DFT results

SevenNet-l3i5 (machine-learned potential) predicts that TiNbO4 in #65 has a volume per atom of 11.5 Å³ per atom.